pyrophanite (MnTiO3) by r2SCAN meta-GGA => magnetisation μ_0M computed with the r²SCAN functional 0.00 T